Within HSE06 hybrid DFT, the Pt_Ga defect in ZB gallium monoarsenide (charge -2, spin 1/2, about Cs symmetry, nucleus: Pt with 4 As at 2.41 to 2.42 Å, part of the defect and with the most spin) (remark: transition-metal guests' couplings missed their lab check; the orbital term is left out, and may be large) is found to have a b(¹⁹⁵Pt) (A_∥ = a_iso + 2b) of 238 MHz.
Within HSE06 hybrid DFT, the Pt_Si–Sb_Si pair in diamond cubic elemental silicon (charge 0, spin 1/2, about Cs symmetry, nucleus: Pt with 3 Si at 2.30 to 2.33 Å and 1 Sb at 2.55 Å, part of the defect and with the most spin) (remark: transition-metal guests' couplings missed their lab check; the orbital term is left out, and may be large) is found to have a b(¹⁹⁵Pt) (A_∥ = a_iso + 2b) of 304 MHz.
Within r²SCAN on HSE06 geometries, Pt on Zr's site in monoclinic ZrO2 (P21/c) (charge -1, spin 1/2, about C1 symmetry, nucleus: Pt with 6 O at 1.98 to 2.29 Å, part of the defect and with the most spin) (remark: transition-metal guests' couplings missed their lab check; this charge is never the stable one; the orbital term is left out, and may be large; in a test radical the isotropic part was over 25% off the all-electron value) is found to have a b(¹⁹⁵Pt) (A_∥ = a_iso + 2b) of 217 MHz.